{"compound": "AlBN2", "space_group": "Pmn21", "system": "-1% biaxial strain in the (001) plane", "method": "BEEF-vdW", "calculated smallest direct gap [eV]": 4.882}
{"compound": "MgHgTe2", "space_group": "R3m", "method": "r2SCAN", "calculated smallest direct gap [eV]": 0.599}
{"compound": "KClF", "space_group": "I4/mmm", "method": "HSE06", "calculated smallest direct gap [eV]": 4.754}
{"compound": "ZrSn2SiO8", "space_group": "Cmm2", "method": "DD-PBE0", "calculated smallest direct gap [eV]": 4.265}